## C6H12O2 (P-1)
r2SCAN results
electronic band gap at the r2SCAN level without SOC: 5.76 eV

## Fr2NaScCl6 (Fm-3m, no. 225)
r2SCAN results
electronic band gap at the r2SCAN level without SOC: 4.40 eV

## C4H12O10Sr (P-1, no. 2)
r2SCAN results
electronic band gap at the r2SCAN level without SOC: 4.86 eV

## BaNb4O11 (P6322)
r2SCAN results
electronic band gap at the r2SCAN level without SOC: 3.18 eV

## Sc4Ti3O12 (P-1, no. 2)
r2SCAN results
electronic band gap at the r2SCAN level without SOC: 3.28 eV

## Cs2TlYBr6 (P21/c, no. 14)
r2SCAN results
electronic band gap at the r2SCAN level without SOC: 4.04 eV

## Sr5(AsO4)3Cl (P63/m)
r2SCAN results
electronic band gap at the r2SCAN level without SOC: 4.87 eV

## PbSiSe3 (C2/m, no. 12)
r2SCAN results
electronic band gap at the r2SCAN level without SOC: 1.84 eV